Relaxed structures from a DFT study of interstitial Ta in ScAl7N8 (Cm)

They can include metastable forms and reference structures, such as a clean host or a free molecule. Learned potentials proposed many of the starting structures, and made any amorphous part.

A periodic cell (Al28N32Sc4Ta, charge +1), relaxed in HSE06 with forces of up to 0.24 eV/Å left:
65
Lattice="-5.0116 6.3218 5.4805 5.0116 6.3218 -5.4805 -5.0257 6.3218 -5.484" pbc="T T T"
Al -0.012 11.072 -8.262
N -0.656 9.612 -7.334
Al -2.503 12.671 -7.341
N -0.536 12.665 -7.317
Al -2.57 15.823 -7.34
Al -2.492 9.619 -7.241
N -3.26 12.57 -5.627
N -3.279 15.976 -5.599
N -3.053 6.344 -5.459
N 2.013 9.494 -5.471
Al -0.02 6.298 -5.435
N 1.928 6.334 -5.446
Al -5.01 9.491 -5.416
N -3.075 9.507 -5.431
Sc -0.052 9.538 -5.438
Al -2.515 7.904 -4.554
Al -2.665 11.114 -4.559
N -0.63 7.837 -4.543
Al 2.5 7.923 -4.546
N -5.651 7.986 -4.514
N -0.652 11.336 -4.523
Ta -3.186 14.187 -4.469
N -5.661 14.391 -4.506
N -5.713 17.36 -4.506
N -5.605 10.928 -4.429
Al -1.115 13.08 -3.89
N -3.121 4.717 -2.776
Al 0.014 4.783 -2.77
Al -5.037 7.941 -2.752
N -3.135 7.928 -2.755
Al -0.002 7.909 -2.78
N 1.905 4.775 -2.742
N 1.899 7.922 -2.748
Al -5.04 11.026 -2.669
N -3.144 11.082 -2.721
Al 0.026 11.061 -2.722
Al -5.329 14.281 -2.633
N -3.372 14.301 -2.509
N -0.634 6.349 -2.06
Al -2.469 6.317 -2.017
N -0.67 12.757 -2.05
N -5.701 9.459 -1.889
N -0.634 9.515 -1.904
Al -2.475 3.193 -1.818
N -0.514 3.2 -1.793
Al -2.551 9.498 -1.837
Al -7.464 12.606 -1.752
N -5.597 12.601 -1.776
Al -2.687 12.679 -1.804
Al -4.61 6.227 -0.203
N -2.74 6.195 -0.127
Sc -0.381 6.294 -0.047
N -3.043 9.523 -0.037
Al -0.178 9.58 -0.043
Sc -0.09 12.657 -0.028
Sc -5.247 9.317 0.098
Al -2.675 7.937 0.946
Al -2.563 11.047 0.925
Al -7.545 11.074 0.9
Al -2.427 4.655 0.969
N -5.654 11.111 0.962
N -4.601 7.597 1.086
N -3.117 4.787 2.729
Al -4.652 8.04 2.94
N -2.813 7.953 2.942

A periodic cell (Al28N32Sc4Ta, charge -1, net moment 2 μB), relaxed in HSE06 with forces of up to 0.30 eV/Å left:
65
Lattice="-5.0116 6.3218 5.4805 5.0116 6.3218 -5.4805 -5.0257 6.3218 -5.484" pbc="T T T"
Al -0.011 11.062 -8.273
Al -2.486 12.65 -7.371
Al -2.572 15.817 -7.351
N -0.679 9.623 -7.334
N -0.52 12.661 -7.343
Al -2.511 9.624 -7.227
N -3.243 12.437 -5.752
N -3.265 16.008 -5.617
N 1.941 6.328 -5.478
N 2.019 9.515 -5.458
N -3.055 6.344 -5.442
Al -0.004 6.296 -5.44
Al -4.993 9.514 -5.405
N -3.067 9.505 -5.403
Sc -0.05 9.54 -5.448
Al 2.501 7.924 -4.574
N -0.621 7.835 -4.54
Al -2.51 7.907 -4.546
N -5.646 7.993 -4.522
Al -2.694 11.175 -4.534
N -0.627 11.326 -4.524
Ta -3.182 14.196 -4.488
N -5.723 14.427 -4.456
N -5.707 17.357 -4.524
N -5.606 10.933 -4.414
Al -1.151 13.092 -3.916
N -3.12 4.728 -2.768
Al 0.028 4.799 -2.759
N 1.911 4.756 -2.792
Al -5.031 7.943 -2.756
Al 0.009 7.907 -2.771
N 1.908 7.92 -2.775
N -3.13 7.909 -2.749
Al -5.036 11.027 -2.663
N -3.156 11.006 -2.678
Al 0.024 11.07 -2.73
Al -5.274 14.279 -2.63
N -3.402 14.356 -2.422
N -0.663 12.754 -2.051
Al -2.453 6.312 -1.988
N -0.628 6.36 -2.05
N -5.707 9.453 -1.894
N -0.626 9.511 -1.9
Al -2.717 12.693 -1.9
Al -2.469 3.192 -1.82
N -0.507 3.22 -1.777
Al -2.553 9.47 -1.814
N -5.615 12.595 -1.762
Al -7.476 12.618 -1.743
Al -4.623 6.229 -0.202
N -2.758 6.197 -0.126
Sc -0.261 6.336 -0.005
N -3.063 9.502 -0.033
Al -0.156 9.551 -0.034
Sc -0.097 12.657 -0.04
Sc -5.327 9.283 0.123
Al -2.564 11.03 0.888
Al -7.538 11.077 0.915
Al -2.416 4.682 0.962
Al -2.675 7.937 0.967
N -5.647 11.122 0.97
N -4.598 7.589 1.09
N -3.115 4.795 2.729
Al -4.693 8.044 2.93
N -2.862 7.957 2.978

A periodic cell (Al28N32Sc4Ta, charge -3), relaxed in HSE06:
65
Lattice="-5.0116 6.3218 5.4805 5.0116 6.3218 -5.4805 -5.0257 6.3218 -5.484" pbc="T T T"
Al -0.003 11.07 -8.224
N -0.738 9.616 -7.363
N -0.534 12.688 -7.363
Al -2.475 12.678 -7.307
Al -2.574 15.814 -7.348
Al -2.552 9.621 -7.225
N -3.276 12.374 -5.724
N -3.259 16.053 -5.621
N 2.128 9.486 -5.455
Sc 0.034 9.634 -5.522
Al 0.006 6.313 -5.447
N -3.037 6.355 -5.436
Al -5.017 9.514 -5.406
N -3.106 9.483 -5.401
Al -2.481 7.924 -4.552
N -0.596 7.87 -4.557
Al 2.518 7.906 -4.568
N -5.63 7.984 -4.513
Al -2.722 11.13 -4.505
N -0.758 11.287 -4.454
Ta -3.2 14.256 -4.469
N -5.7 17.361 -4.504
N -5.59 10.943 -4.401
N -5.713 14.435 -4.437
Al -1.19 13.102 -4.057
N -3.095 4.738 -2.775
Al 0.04 4.806 -2.777
N 1.912 4.779 -2.784
Al 0.011 7.927 -2.789
N 1.904 7.924 -2.77
Al -5.027 7.949 -2.747
N -3.118 7.918 -2.749
Al -0.02 11.078 -2.73
Al -5.043 11.035 -2.646
N -3.176 11.007 -2.647
Al -5.276 14.29 -2.62
N -3.444 14.374 -2.345
N -0.61 6.37 -2.075
Al -2.431 6.323 -1.985
N -0.662 12.745 -2.028
N -5.713 9.463 -1.902
N -0.634 9.509 -1.877
Al -2.678 12.723 -1.937
Al -2.437 3.183 -1.836
N -0.484 3.224 -1.79
Al -2.559 9.474 -1.788
Al -7.501 12.622 -1.753
N -5.643 12.6 -1.763
Al -4.575 6.059 -0.228
N -2.661 6.244 -0.124
Sc -0.254 6.362 -0.01
N -3.06 9.496 -0.013
Al -0.148 9.553 -0.017
N -3.06 12.641 -0.001
Sc -0.081 12.651 -0.028
Sc -5.417 9.196 0.135
Al -2.4 4.69 0.939
Al -2.562 11.027 0.899
Al -7.51 11.09 0.917
N -5.627 11.119 0.949
Al -2.68 7.924 0.957
N -4.57 7.507 1.051
N -3.139 4.793 2.707
Al -4.745 8.009 2.882
N -2.907 7.954 2.976

A periodic cell (Al28N32Sc4Ta, charge +1, net moment 2 μB), relaxed in DD-RSH-CAM:
65
Lattice="-5.0116 6.3218 5.4805 5.0116 6.3218 -5.4805 -5.0257 6.3218 -5.484" pbc="T T T"
Al -0.015 11.07 -8.26
Al -2.556 15.824 -7.351
N -0.664 9.612 -7.337
Al -2.507 12.655 -7.311
N -0.538 12.665 -7.316
Al -2.497 9.603 -7.249
N -3.285 12.502 -5.617
N -3.259 16.005 -5.599
N -3.049 6.347 -5.46
N 2.008 9.495 -5.457
Al -0.021 6.304 -5.431
N 1.926 6.33 -5.433
Al -5.023 9.49 -5.418
N -3.084 9.484 -5.438
Sc -0.054 9.543 -5.438
Al -2.513 7.9 -4.552
Al -2.68 11.084 -4.573
Ta -3.182 14.268 -4.555
N -0.629 7.841 -4.538
Al 2.497 7.922 -4.535
N -5.656 7.982 -4.516
N -0.656 11.337 -4.517
N -5.614 14.365 -4.475
N -5.71 17.361 -4.507
N -5.614 10.929 -4.433
Al -1.138 13.071 -3.901
N -3.123 4.714 -2.772
Al 0.011 4.781 -2.766
Al -5.039 7.94 -2.757
N -3.137 7.928 -2.753
Al -0.001 7.906 -2.777
N 1.9 4.766 -2.742
N 1.9 7.916 -2.731
Al -5.038 11.035 -2.684
N -3.136 11.09 -2.725
Al 0.028 11.066 -2.724
Al -5.263 14.287 -2.614
N -3.372 14.291 -2.493
N -0.646 6.348 -2.066
N -0.682 12.754 -2.06
Al -2.477 6.316 -2.005
N -5.687 9.469 -1.902
N -0.625 9.517 -1.897
Al -2.491 3.172 -1.81
N -0.531 3.193 -1.8
Al -2.538 9.501 -1.848
Al -7.458 12.615 -1.755
N -5.596 12.601 -1.773
Al -2.698 12.692 -1.79
Al -4.627 6.239 -0.2
N -2.763 6.203 -0.118
Sc -0.351 6.295 -0.061
N -3.001 9.514 -0.034
Al -0.203 9.573 -0.032
Sc -0.089 12.659 -0.036
Sc -5.182 9.345 0.066
Al -7.532 11.101 0.914
Al -2.555 11.051 0.937
Al -2.428 4.661 0.967
Al -2.68 7.919 0.962
N -5.645 11.111 0.961
N -4.638 7.621 1.078
N -3.115 4.789 2.731
N -2.842 7.946 2.935
Al -4.674 8.038 2.929

A periodic cell (Al28N32Sc4Ta, net moment 1 μB), relaxed in DD-RSH-CAM with forces of up to 0.46 eV/Å left:
65
Lattice="-5.0116 6.3218 5.4805 5.0116 6.3218 -5.4805 -5.0257 6.3218 -5.484" pbc="T T T"
Al -0.015 11.066 -8.268
N -0.671 9.618 -7.337
Al -2.5 12.66 -7.313
N -0.526 12.661 -7.324
Al -2.566 15.82 -7.346
Al -2.502 9.614 -7.235
N -3.283 12.479 -5.646
N -3.288 16.008 -5.621
N 1.932 6.33 -5.451
N 2.02 9.492 -5.475
N -3.05 6.341 -5.449
Al -0.018 6.3 -5.438
Al -5.006 9.506 -5.404
N -3.072 9.496 -5.417
Sc -0.044 9.544 -5.446
Al -2.66 11.117 -4.559
N -0.624 7.843 -4.544
Al -2.51 7.901 -4.549
Al 2.502 7.921 -4.548
N -5.649 7.99 -4.514
N -0.638 11.337 -4.523
Ta -3.148 14.235 -4.513
N -5.666 14.394 -4.478
N -5.715 17.364 -4.512
N -5.614 10.936 -4.422
Al -1.125 13.104 -3.913
N -3.125 4.712 -2.775
Al 0.018 4.793 -2.765
N 1.905 4.77 -2.75
Al -5.038 7.942 -2.75
N -3.135 7.922 -2.751
Al -0.002 7.911 -2.78
N 1.898 7.916 -2.748
Al -5.046 11.027 -2.669
N -3.15 11.072 -2.715
Al 0.027 11.071 -2.73
Al -5.29 14.286 -2.625
N -3.402 14.284 -2.478
N -0.64 6.358 -2.064
N -0.667 12.757 -2.056
Al -2.468 6.308 -2.005
N -5.699 9.46 -1.893
N -0.636 9.521 -1.906
Al -2.468 3.159 -1.845
N -0.504 3.211 -1.779
Al -2.554 9.497 -1.829
N -5.613 12.598 -1.771
Al -2.689 12.687 -1.822
Al -7.471 12.612 -1.75
Al -4.611 6.235 -0.201
N -2.752 6.188 -0.134
Sc -0.324 6.317 -0.043
N -3.037 9.517 -0.032
Al -0.186 9.574 -0.036
Sc -0.089 12.66 -0.034
Sc -5.294 9.296 0.115
Al -2.565 11.043 0.922
Al -7.536 11.069 0.909
Al -2.423 4.661 0.955
Al -2.674 7.936 0.955
N -5.646 11.121 0.963
N -4.585 7.593 1.087
N -3.117 4.787 2.722
Al -4.673 8.048 2.929
N -2.843 7.954 2.96

A periodic cell (Al28N32Sc4Ta, charge -1), relaxed in DD-RSH-CAM:
65
Lattice="-5.0116 6.3218 5.4805 5.0116 6.3218 -5.4805 -5.0257 6.3218 -5.484" pbc="T T T"
Al -0.012 11.062 -8.277
N -0.678 9.625 -7.339
Al -2.477 12.683 -7.263
N -0.508 12.653 -7.349
Al -2.557 15.807 -7.343
Al -2.508 9.626 -7.226
N -3.331 12.413 -5.65
N -3.272 16.026 -5.617
N 1.941 6.324 -5.455
Sc -0.034 9.545 -5.455
N 2.027 9.491 -5.476
N -3.05 6.343 -5.441
Al -0.008 6.289 -5.444
Al -5.001 9.521 -5.399
N -3.066 9.493 -5.402
N -0.616 7.841 -4.551
Al 2.503 7.918 -4.553
Al -2.503 7.901 -4.548
N -5.648 7.995 -4.52
Al -2.649 11.123 -4.545
N -0.631 11.336 -4.53
Ta -3.155 14.243 -4.545
N -5.67 14.393 -4.464
N -5.713 17.36 -4.52
N -5.623 10.941 -4.413
Al -1.141 13.146 -3.959
N -3.124 4.706 -2.774
Al 0.03 4.799 -2.765
Al -5.034 7.944 -2.756
N -3.131 7.921 -2.752
Al 0 7.913 -2.782
N 1.915 4.785 -2.748
N 1.896 7.913 -2.75
Al -5.045 11.025 -2.665
N -3.152 11.064 -2.705
Al 0.023 11.086 -2.739
Al -5.276 14.29 -2.621
N -3.424 14.281 -2.446
N -0.65 6.363 -2.073
N -0.662 12.758 -2.056
Al -2.475 6.303 -2.002
Al -2.46 3.138 -1.865
N -5.694 9.461 -1.906
N -0.632 9.524 -1.91
N -0.496 3.22 -1.771
Al -2.557 9.495 -1.82
N -5.62 12.593 -1.77
Al -2.672 12.696 -1.845
Al -7.475 12.614 -1.746
Al -4.629 6.252 -0.205
N -2.764 6.183 -0.139
Sc -0.328 6.324 -0.051
N -3.023 9.51 -0.03
Al -0.179 9.565 -0.035
Sc -0.089 12.66 -0.035
Sc -5.395 9.237 0.129
Al -2.567 11.035 0.921
Al -7.526 11.078 0.92
Al -2.427 4.664 0.954
Al -2.674 7.944 0.963
N -5.641 11.119 0.964
N -4.554 7.593 1.101
N -3.119 4.787 2.724
Al -4.683 8.048 2.925
N -2.847 7.961 2.982

A periodic cell (Al28N32Sc4Ta, charge -3), relaxed in DD-RSH-CAM with forces of up to 0.14 eV/Å left:
65
Lattice="-5.0116 6.3218 5.4805 5.0116 6.3218 -5.4805 -5.0257 6.3218 -5.484" pbc="T T T"
Al 0.001 11.087 -8.192
Al -2.573 15.828 -7.353
N -0.715 9.622 -7.316
N -0.517 12.694 -7.326
Al -2.545 9.608 -7.215
Al -2.463 12.703 -7.216
N -3.308 12.439 -5.588
N -3.296 16.079 -5.636
N 2.199 9.382 -5.526
Sc 0.088 9.717 -5.465
Al -0.014 6.325 -5.443
N 1.933 6.307 -5.448
N -3.011 6.357 -5.44
N -3.179 9.463 -5.427
Al -2.48 7.943 -4.571
N -0.596 7.895 -4.564
Al 2.533 7.879 -4.546
N -5.625 7.958 -4.49
Al -2.781 11.038 -4.499
Ta -3.156 14.317 -4.504
N -5.708 17.373 -4.467
N -5.661 10.954 -4.426
N -0.936 11.213 -4.364
N -5.605 14.43 -4.422
Al -1.182 13.051 -4.164
N -3.088 4.737 -2.778
Al 0.052 4.786 -2.789
Al 0.01 7.934 -2.805
N -3.115 7.952 -2.771
N 1.925 4.797 -2.723
Al -5.026 7.943 -2.735
N 1.9 7.925 -2.744
Al -5.106 11.04 -2.663
Al -0.047 11.076 -2.73
N -3.237 11.065 -2.645
Al -5.275 14.312 -2.584
N -3.432 14.277 -2.434
N -0.574 6.358 -2.113
Al -2.394 6.358 -2.038
N -0.673 12.733 -1.996
Al -2.418 3.121 -1.9
N -5.711 9.467 -1.897
N -0.652 9.506 -1.852
N -0.479 3.2 -1.828
Al -2.573 9.505 -1.791
Al -7.508 12.619 -1.772
N -5.656 12.614 -1.769
Al -2.649 12.701 -1.848
Al -4.408 6.023 -0.229
N -2.519 6.401 -0.192
Sc -0.332 6.365 -0.039
N -3.031 9.519 0.009
Al -0.177 9.592 -0.002
Sc -0.045 12.645 -0.006
Al -0.079 3.176 0.064
Sc -5.38 9.185 0.127
Al -2.523 4.695 0.828
Al -2.66 7.938 0.942
Al -2.56 11.046 0.95
Al -7.493 11.078 0.912
N -5.612 11.11 0.933
N -4.55 7.453 1.034
N -3.157 4.786 2.704
Al -4.759 7.971 2.853
N -2.901 7.958 2.948

A periodic cell (Al28N32Sc4Ta, charge +1), relaxed in DD-RSH-CAM:
65
Lattice="-5.0116 6.3218 5.4805 5.0116 6.3218 -5.4805 -5.0257 6.3218 -5.484" pbc="T T T"
Al -0.015 11.068 -8.263
N -0.661 9.609 -7.338
Al -2.505 12.67 -7.339
N -0.534 12.664 -7.318
Al -2.573 15.822 -7.337
Al -2.494 9.617 -7.243
N -3.261 12.568 -5.625
N -3.284 15.98 -5.599
N -3.049 6.346 -5.46
N 2.014 9.494 -5.47
Al -0.022 6.299 -5.434
N 1.929 6.335 -5.447
Al -5.01 9.493 -5.412
N -3.073 9.51 -5.43
Sc -0.051 9.538 -5.441
Al -2.513 7.905 -4.553
Al -2.664 11.115 -4.558
N -0.63 7.838 -4.543
Al 2.501 7.924 -4.544
N -5.651 7.988 -4.514
N -0.645 11.334 -4.519
Ta -3.183 14.183 -4.469
N -5.663 14.388 -4.508
N -5.714 17.359 -4.507
N -5.609 10.929 -4.431
Al -1.101 13.069 -3.883
N -3.123 4.717 -2.777
Al 0.013 4.786 -2.772
Al -5.039 7.944 -2.752
N -3.137 7.928 -2.754
Al -0.004 7.906 -2.78
N 1.902 4.775 -2.743
N 1.897 7.92 -2.748
Al -5.045 11.027 -2.673
N -3.148 11.083 -2.721
Al 0.032 11.056 -2.719
Al -5.325 14.282 -2.638
N -3.37 14.302 -2.51
N -0.64 6.348 -2.061
Al -2.472 6.316 -2.019
N -0.664 12.753 -2.05
N -5.703 9.46 -1.89
N -0.634 9.513 -1.902
Al -2.474 3.193 -1.817
N -0.512 3.201 -1.792
Al -2.549 9.5 -1.837
Al -7.462 12.609 -1.752
N -5.599 12.605 -1.777
Al -2.688 12.68 -1.806
Al -4.61 6.23 -0.202
N -2.743 6.193 -0.128
Sc -0.385 6.295 -0.05
N -3.038 9.523 -0.036
Al -0.179 9.579 -0.04
Sc -0.086 12.657 -0.027
Sc -5.235 9.321 0.095
Al -2.68 7.937 0.949
Al -2.56 11.048 0.925
Al -7.545 11.075 0.899
Al -2.428 4.653 0.969
N -5.654 11.113 0.961
N -4.603 7.597 1.086
N -3.114 4.786 2.73
Al -4.653 8.041 2.938
N -2.82 7.954 2.943

A periodic cell (Al28N32Sc4Ta, charge -1, net moment 2 μB), relaxed in DD-RSH-CAM with forces of up to 0.26 eV/Å left:
65
Lattice="-5.0116 6.3218 5.4805 5.0116 6.3218 -5.4805 -5.0257 6.3218 -5.484" pbc="T T T"
Al -0.013 11.059 -8.272
Al -2.491 12.646 -7.366
N -0.685 9.621 -7.339
N -0.52 12.66 -7.343
Al -2.575 15.816 -7.347
Al -2.513 9.622 -7.228
N -3.25 12.431 -5.753
N -3.274 16.015 -5.62
N 1.941 6.328 -5.478
Sc -0.049 9.54 -5.452
N 2.02 9.515 -5.456
N -3.052 6.347 -5.443
Al -0.006 6.298 -5.441
Al -4.992 9.514 -5.402
N -3.065 9.507 -5.401
Al 2.502 7.926 -4.572
N -0.621 7.837 -4.54
Al -2.509 7.908 -4.545
N -5.647 7.993 -4.521
Al -2.694 11.179 -4.532
N -0.618 11.325 -4.519
Ta -3.173 14.2 -4.485
N -5.721 14.421 -4.461
N -5.708 17.357 -4.522
N -5.61 10.934 -4.417
Al -1.138 13.084 -3.91
N -3.121 4.728 -2.77
Al 0.026 4.801 -2.761
N 1.907 4.755 -2.793
Al -5.033 7.944 -2.755
Al 0.006 7.904 -2.773
N 1.905 7.918 -2.774
N -3.132 7.909 -2.748
Al -5.04 11.026 -2.666
N -3.162 11.004 -2.677
Al 0.031 11.066 -2.727
Al -5.268 14.281 -2.634
N -3.402 14.357 -2.416
N -0.655 12.75 -2.053
Al -2.457 6.311 -1.989
N -0.634 6.359 -2.049
N -5.711 9.453 -1.894
N -0.627 9.509 -1.899
Al -2.719 12.694 -1.903
Al -2.469 3.19 -1.819
N -0.504 3.221 -1.775
Al -2.552 9.472 -1.815
N -5.617 12.598 -1.764
Al -7.474 12.622 -1.743
Al -4.623 6.232 -0.2
N -2.761 6.194 -0.128
Sc -0.262 6.331 -0.009
N -3.056 9.501 -0.031
Al -0.159 9.553 -0.031
Sc -0.094 12.658 -0.041
Sc -5.309 9.29 0.12
Al -2.562 11.031 0.89
Al -7.538 11.078 0.912
Al -2.417 4.68 0.961
Al -2.677 7.935 0.968
N -5.648 11.125 0.969
N -4.597 7.589 1.088
N -3.111 4.794 2.729
Al -4.693 8.046 2.927
N -2.868 7.958 2.978

A periodic cell (Al28N32Sc4Ta, charge -3), relaxed in DD-RSH-CAM:
65
Lattice="-5.0116 6.3218 5.4805 5.0116 6.3218 -5.4805 -5.0257 6.3218 -5.484" pbc="T T T"
Al -0.006 11.071 -8.221
N -0.742 9.612 -7.368
N -0.537 12.692 -7.364
Al -2.478 12.679 -7.308
Al -2.575 15.813 -7.344
Al -2.554 9.619 -7.229
N -3.278 12.367 -5.728
N -3.273 16.055 -5.623
N 1.949 6.319 -5.479
N 2.122 9.486 -5.452
Sc 0.03 9.633 -5.525
Al 0.003 6.315 -5.448
N -3.034 6.354 -5.436
Al -5.012 9.517 -5.403
N -3.101 9.483 -5.4
Al -2.481 7.922 -4.552
N -0.597 7.873 -4.558
Al 2.52 7.908 -4.568
N -5.63 7.988 -4.514
Al -2.721 11.134 -4.504
N -0.754 11.289 -4.451
Ta -3.192 14.255 -4.468
N -5.702 17.36 -4.501
N -5.594 10.946 -4.403
N -5.705 14.43 -4.441
Al -1.18 13.098 -4.049
N -3.096 4.737 -2.777
Al 0.038 4.808 -2.779
N 1.907 4.779 -2.785
Al 0.007 7.925 -2.793
N 1.899 7.926 -2.771
Al -5.031 7.95 -2.75
N -3.12 7.917 -2.749
Al -0.015 11.079 -2.729
Al -5.048 11.034 -2.649
N -3.182 11.003 -2.646
Al -5.269 14.292 -2.623
N -3.443 14.374 -2.339
N -0.614 6.37 -2.074
Al -2.433 6.321 -1.985
N -0.655 12.743 -2.027
N -5.713 9.463 -1.898
N -0.635 9.509 -1.878
Al -2.681 12.722 -1.94
Al -2.438 3.182 -1.835
N -0.485 3.227 -1.785
Al -2.557 9.474 -1.79
Al -7.5 12.626 -1.753
N -5.645 12.601 -1.766
Al -4.571 6.061 -0.231
N -2.659 6.241 -0.122
Sc -0.254 6.358 -0.013
N -3.051 9.496 -0.011
Al -0.154 9.556 -0.014
Sc -0.078 12.651 -0.025
Sc -5.393 9.203 0.133
Al -2.401 4.686 0.942
Al -2.559 11.03 0.904
Al -7.511 11.086 0.915
N -5.628 11.119 0.946
Al -2.681 7.921 0.957
N -4.566 7.505 1.05
N -3.137 4.792 2.71
Al -4.748 8.01 2.883
N -2.913 7.954 2.974
